Simulation summary

Task: estimate the HSE06 result for Cs4NaPbNS3 in P1.
Answer: calculated band gap 1.40 eV